DFT results

1. initially bare tetragonal SrTiO3(001), SrO-ended, after adsorbing 9.9 HBr per nm², 1.21 nm² cell: r2SCAN+rVV10 (remark: a lower structure may exist; a rebuilt layer, which a real surface needn't reach; from a provisional projection) mean ICOHP of the intact back bonds to Sr, Ti before the modification (surface O bonded to 1 H of the added atoms) -2.69 eV, mean ICOHP of the intact back bonds to Sr, Ti after the modification (surface O bonded to 1 H of the added atoms) -2.01 eV